First-principles data

r2SCAN predicts that Ni₃GeP (Cm) has an average partial charge on nickel by Bader partitioning of 0.07 e, an average partial charge on germanium by Bader partitioning of 0.13 e and an average partial charge on phosphorus by Bader partitioning of -0.33 e.

r2SCAN+rVV10 gives KTlAgCl4 (Cmcm) an average partial charge on potassium by Bader partitioning of 0.88 e, an average partial charge on thallium by Bader partitioning of 0.79 e, an average partial charge on silver by Bader partitioning of 0.83 e and an average partial charge on chlorine by Bader partitioning of -0.62 e.

r2SCAN+rVV10 gives SrMg₂Sb₂ (P3̄m1) an average partial charge on strontium by Bader partitioning of 1.44 e, an average partial charge on magnesium by Bader partitioning of 1.56 e and an average partial charge on antimony by Bader partitioning of -2.27 e.

r2SCAN gives Y₈IrIn₂ (C2/m) an average partial charge on yttrium by Bader partitioning of 1.06 e, an average partial charge on iridium by Bader partitioning of -3.51 e and an average partial charge on indium by Bader partitioning of -2.50 e.

r2SCAN+rVV10 predicts that C13H15ClMoO3 (P-1) has an average partial charge on molybdenum by Bader partitioning of 1.51 e, an average partial charge on hydrogen by Bader partitioning of 0.04 e, an average partial charge on carbon by Bader partitioning of 0.16 e, an average partial charge on oxygen by Bader partitioning of -1.19 e and an average partial charge on chlorine by Bader partitioning of -0.62 e.

r2SCAN predicts that Y₂Rh₄Zn₂B (I4/mmm) has an average partial charge on yttrium by Bader partitioning of 1.71 e, an average partial charge on rhodium by Bader partitioning of -0.89 e, an average partial charge on zinc by Bader partitioning of 0.15 e and an average partial charge on boron by Bader partitioning of -0.15 e.

r2SCAN+rVV10 predicts that Ba5RhSb2 (Pbam) has an average partial charge on barium by Bader partitioning of 1.12 e, an average partial charge on rhodium by Bader partitioning of -1.88 e and an average partial charge on antimony by Bader partitioning of -1.86 e.

r2SCAN gives SrTiPt₂Al (I4̄m2) an average partial charge on strontium by Bader partitioning of 1.39 e, an average partial charge on titanium by Bader partitioning of 1.43 e, an average partial charge on platinum by Bader partitioning of -2.29 e and an average partial charge on aluminum by Bader partitioning of 1.76 e.

r2SCAN gives Cs₂NaInH₆ (Fm3̄m) an average partial charge on cesium by Bader partitioning of 0.75 e, an average partial charge on sodium by Bader partitioning of 0.84 e, an average partial charge on indium by Bader partitioning of 1.21 e and an average partial charge on hydrogen by Bader partitioning of -0.59 e.

r2SCAN gives Mg₁₂In₃Sn (P4/mmm) an average partial charge on magnesium by Bader partitioning of 1.15 e, an average partial charge on indium by Bader partitioning of -3.43 e and an average partial charge on tin by Bader partitioning of -3.47 e.

r2SCAN+rVV10 gives C16H18ClN3O2 (P-1) an average partial charge on carbon by Bader partitioning of 0.11 e, an average partial charge on hydrogen by Bader partitioning of 0.24 e, an average partial charge on oxygen by Bader partitioning of -1.25 e, an average partial charge on nitrogen by Bader partitioning of -0.96 e and an average partial charge on chlorine by Bader partitioning of -0.76 e.

r2SCAN gives LaPd₂Sn₃ (Pbcm) an average partial charge on lanthanum by Bader partitioning of 1.54 e, an average partial charge on palladium by Bader partitioning of -0.90 e and an average partial charge on tin by Bader partitioning of 0.09 e.